{"formula": "tetragonal Ga8 Ru1 Zr2", "sg": "P4/mmm, no. 123", "xc": "r2SCAN", "bulk modulus B_0 [GPa]": 113}
{"formula": "hexagonal Al5 Ba1 In1 Sr4", "sg": "P-6m2, no. 187", "xc": "r2SCAN", "bulk modulus B_0 [GPa]": 34}